## K2La4Cu4S9 (C2/m)
r²SCAN results
electron DOS effective mass: 1.4 m0
N_C (300 K): 3.9e+19 cm^-3
gap to the next-higher conduction band: 0.54 eV
effective mass (holes): 1.2 m0
hole DOS mass m_dh: 1.6 m0
300 K effective density of valence-band states N_V: 5.1e+19 cm^-3

## cesium lead zirconium oxide (Cs2PbZr3O8) (R3m)
r²SCAN results
electron DOS effective mass: 0.71 m0
N_C (300 K): 1.5e+19 cm^-3
gap to the next-higher conduction band: 0.24 eV
effective mass (holes): 4.2 m0
hole DOS mass m_dh: 7.4 m0
300 K effective density of valence-band states N_V: 5.1e+20 cm^-3

## Cs2LiCoO4 (Fddd)
r2SCAN+U results
electron DOS effective mass: 12 m0
N_C (300 K): 1.1e+21 cm^-3
energy distance to the next-lowest conduction band with the same spin orientation: 0.00 eV
effective mass (holes): 17 m0
hole DOS mass m_dh: 12 m0
300 K effective density of valence-band states N_V: 1.1e+21 cm^-3

## yttrium uranium oxide (Y2UO6) (Immm)
r²SCAN results
electron DOS effective mass: 10 m0
N_C (300 K): 8.1e+20 cm^-3
gap to the next-higher conduction band: 0.39 eV
effective mass (holes): 1.5 m0
hole DOS mass m_dh: 2.5 m0
300 K effective density of valence-band states N_V: 9.8e+19 cm^-3

## Bi2SbS4Cl (C2/m)
r2SCAN+rVV10 results
electron DOS effective mass: 0.17 m0
N_C (300 K): 1.7e+18 cm^-3
gap to the next-higher conduction band: 0.80 eV
effective mass (holes): 0.29 m0
hole DOS mass m_dh: 0.44 m0
300 K effective density of valence-band states N_V: 7.3e+18 cm^-3

## francium sodium hydride (FrNaH2) (P4/nmm)
r²SCAN results
electron DOS effective mass: 1.1 m0
N_C (300 K): 2.9e+19 cm^-3
gap to the next-higher conduction band: 0.00 eV
effective mass (holes): 1.6 m0
hole DOS mass m_dh: 2.8 m0
300 K effective density of valence-band states N_V: 1.1e+20 cm^-3

## K8I3BrCl4 (R-3m)
r2SCAN+rVV10 results
electron DOS effective mass: 0.40 m0
N_C (300 K): 6.5e+18 cm^-3
gap to the next-higher conduction band: 0.94 eV
effective mass (holes): 3.3 m0
hole DOS mass m_dh: 6.3 m0
300 K effective density of valence-band states N_V: 4e+20 cm^-3

## PmCuOS (P4/nmm)
r²SCAN results
electron DOS effective mass: 0.39 m0
N_C (300 K): 6.1e+18 cm^-3
gap to the next-higher conduction band: 0.29 eV
effective mass (holes): 1.3 m0
hole DOS mass m_dh: 2.8 m0
300 K effective density of valence-band states N_V: 1.1e+20 cm^-3

## zirconium palladium antimonide (Zr3Pd4Sb4) (I-42m)
r²SCAN results
electron DOS effective mass: 1.1 m0
N_C (300 K): 2.8e+19 cm^-3
gap to the next-higher conduction band: 0.00 eV
effective mass (holes): 0.66 m0
hole DOS mass m_dh: 2.6 m0
300 K effective density of valence-band states N_V: 1.1e+20 cm^-3

## gadolinium silver iron oxide (GdAg2FeO4) (P-3m1)
r2SCAN+U results
electron DOS effective mass: 6.8 m0
N_C (300 K): 4.4e+20 cm^-3
energy distance to the next-lowest conduction band with the same spin orientation: 0.06 eV
effective mass (holes): 2.4 m0
hole DOS mass m_dh: 2.9 m0
300 K effective density of valence-band states N_V: 1.3e+20 cm^-3

## Fr2FeF6 (I4/mmm)
r2SCAN+U results
electron DOS effective mass: 4.2 m0
N_C (300 K): 2.2e+20 cm^-3
separation between E_c↑ and E_c↓: 1.79 eV
effective mass (holes): 32 m0
hole DOS mass m_dh: 14 m0
300 K effective density of valence-band states N_V: 1.3e+21 cm^-3

## cesium rubidium protactinium sulfide (Cs2RbPaS4) (P2/m)
r2SCAN+rVV10 results
electron DOS effective mass: 13 m0
N_C (300 K): 1.1e+21 cm^-3
gap to the next-higher conduction band: 0.00 eV
effective mass (holes): 1.3 m0
hole DOS mass m_dh: 1.5 m0
300 K effective density of valence-band states N_V: 4.4e+19 cm^-3

## C12H15NO4 (P-1)
r2SCAN+rVV10 results
electron DOS effective mass: 11 m0
N_C (300 K): 9.5e+20 cm^-3
gap to the next-higher conduction band: 0.20 eV
effective mass (holes): 14 m0
hole DOS mass m_dh: 8.5 m0
300 K effective density of valence-band states N_V: 6.2e+20 cm^-3

## potassium barium cadmium phosphide (K2BaCdP2) (Pmc21)
r2SCAN+rVV10 results
electron DOS effective mass: 0.19 m0
N_C (300 K): 2.1e+18 cm^-3
gap to the next-higher conduction band: 1.08 eV
effective mass (holes): 1.2 m0
hole DOS mass m_dh: 1.8 m0
300 K effective density of valence-band states N_V: 5.9e+19 cm^-3

## C2H20CdN6O12S2 (P-1)
r2SCAN+rVV10 results
electron DOS effective mass: 0.74 m0
N_C (300 K): 1.6e+19 cm^-3
gap to the next-higher conduction band: 0.94 eV
effective mass (holes): 6.4 m0
hole DOS mass m_dh: 9.1 m0
300 K effective density of valence-band states N_V: 6.9e+20 cm^-3

## cesium thorium iodide (Cs2ThI6) (Fm-3m)
r2SCAN+rVV10 results
electron DOS effective mass: 6.4 m0
N_C (300 K): 4.1e+20 cm^-3
gap to the next-higher conduction band: 0.00 eV
effective mass (holes): 1.2 m0
hole DOS mass m_dh: 4.9 m0
300 K effective density of valence-band states N_V: 2.7e+20 cm^-3

## SiBPN4 (R3)
r²SCAN results
electron DOS effective mass: 6.0 m0
N_C (300 K): 3.7e+20 cm^-3
gap to the next-higher conduction band: 1.50 eV
effective mass (holes): 1.3 m0
hole DOS mass m_dh: 2.1 m0
300 K effective density of valence-band states N_V: 7.7e+19 cm^-3

## AlAgTeSe (I212121)
r2SCAN+rVV10 results
electron DOS effective mass: 0.17 m0
N_C (300 K): 1.8e+18 cm^-3
gap to the next-higher conduction band: 1.13 eV
effective mass (holes): 0.97 m0
hole DOS mass m_dh: 1.7 m0
300 K effective density of valence-band states N_V: 5.4e+19 cm^-3

## Tl2Ge2S5 (C2/c)
r2SCAN+rVV10 results
electron DOS effective mass: 3.0 m0
N_C (300 K): 1.3e+20 cm^-3
gap to the next-higher conduction band: 0.06 eV
effective mass (holes): 1.5 m0
hole DOS mass m_dh: 2.3 m0
300 K effective density of valence-band states N_V: 8.6e+19 cm^-3

## In3SeF7 (P3m1)
r2SCAN+rVV10 results
electron DOS effective mass: 0.55 m0
N_C (300 K): 1e+19 cm^-3
gap to the next-higher conduction band: 2.59 eV
effective mass (holes): 4.1 m0
hole DOS mass m_dh: 11 m0
300 K effective density of valence-band states N_V: 9.2e+20 cm^-3

## monoclinic NbYbO4
r²SCAN results
electron DOS effective mass: 18 m0
N_C (300 K): 1.9e+21 cm^-3
energy distance to the next-lowest conduction band with the same spin orientation: 0.00 eV
separation between E_c↑ and E_c↓: 2.91 eV
effective mass (holes): 4.1 m0
hole DOS mass m_dh: 3.0 m0

## strontium calcium copper fluoride (SrCaCuF6) (P-31c)
r²SCAN results
electron DOS effective mass: 17 m0
N_C (300 K): 1.7e+21 cm^-3
energy distance to the next-lowest conduction band with the same spin orientation: 0.00 eV
separation between E_c↑ and E_c↓: 3.20 eV
effective mass (holes): 46 m0
hole DOS mass m_dh: 15 m0

## La2AgPtO6 (C2/m)
r²SCAN results
electron DOS effective mass: 11 m0
N_C (300 K): 9.4e+20 cm^-3
energy distance to the next-lowest conduction band with the same spin orientation: 1.86 eV
effective mass (holes): 3.9 m0
hole DOS mass m_dh: 4.0 m0
300 K effective density of valence-band states N_V: 2e+20 cm^-3

## bismuth indium oxide (Bi3In5O12) (Ia-3d)
r²SCAN results
electron DOS effective mass: 7.8 m0
N_C (300 K): 5.5e+20 cm^-3
gap to the next-higher conduction band: 0.00 eV
effective mass (holes): 3.6 m0
hole DOS mass m_dh: 4.4 m0
300 K effective density of valence-band states N_V: 2.3e+20 cm^-3

## C16H18Cl2N2OZn (P-1)
r2SCAN+rVV10 results
electron DOS effective mass: 7.6 m0
N_C (300 K): 5.3e+20 cm^-3
gap to the next-higher conduction band: 0.05 eV
effective mass (holes): 12 m0
hole DOS mass m_dh: 6.8 m0
300 K effective density of valence-band states N_V: 4.4e+20 cm^-3

## magnesium zinc iron oxide (Mg30ZnFeO32) (P4/mmm)
r2SCAN+U results
electron DOS effective mass: 12 m0
N_C (300 K): 1.1e+21 cm^-3
energy distance to the next-lowest conduction band with the same spin orientation: 0.11 eV
separation between E_c↑ and E_c↓: 0.11 eV
hole DOS mass m_dh: 13 m0
300 K effective density of valence-band states N_V: 1.2e+21 cm^-3

## lead palladium fluoride (Pb2PdF6) (Cmce)
r²SCAN results
electron DOS effective mass: 2.7 m0
N_C (300 K): 1.1e+20 cm^-3
gap to the next-higher conduction band: 0.00 eV
effective mass (holes): 30 m0
hole DOS mass m_dh: 21 m0
300 K effective density of valence-band states N_V: 2.5e+21 cm^-3

## KBSe3 (Cc)
r2SCAN+rVV10 results
electron DOS effective mass: 3.5 m0
N_C (300 K): 1.6e+20 cm^-3
gap to the next-higher conduction band: 0.00 eV
effective mass (holes): 1.1 m0
hole DOS mass m_dh: 1.7 m0
300 K effective density of valence-band states N_V: 5.6e+19 cm^-3

## SrIF (P4/nmm)
r2SCAN+rVV10 results
electron DOS effective mass: 0.80 m0
N_C (300 K): 1.8e+19 cm^-3
gap to the next-higher conduction band: 0.00 eV
effective mass (holes): 1.4 m0
hole DOS mass m_dh: 5.7 m0
300 K effective density of valence-band states N_V: 3.4e+20 cm^-3

## CsCuIBr6 (P1)
r2SCAN+rVV10 results
electron DOS effective mass: 9.9 m0
N_C (300 K): 7.8e+20 cm^-3
energy distance to the next-lowest conduction band with the same spin orientation: 0.88 eV
effective mass (holes): 6.7 m0
hole DOS mass m_dh: 7.3 m0
300 K effective density of valence-band states N_V: 5e+20 cm^-3

## Mn2OF2 (P1)
r2SCAN+U results
electron DOS effective mass: 0.38 m0
N_C (300 K): 5.9e+18 cm^-3
energy distance to the next-lowest conduction band with the same spin orientation: 1.86 eV
separation between E_c↑ and E_c↓: 0.02 eV
hole DOS mass m_dh: 11 m0
300 K effective density of valence-band states N_V: 9.2e+20 cm^-3

## sodium uranium zirconium nitride (Na2UZrN4) (P2/m)
r²SCAN results
electron DOS effective mass: 2.5 m0
N_C (300 K): 9.8e+19 cm^-3
gap to the next-higher conduction band: 0.45 eV
effective mass (holes): 1.1 m0
hole DOS mass m_dh: 1.3 m0
300 K effective density of valence-band states N_V: 3.8e+19 cm^-3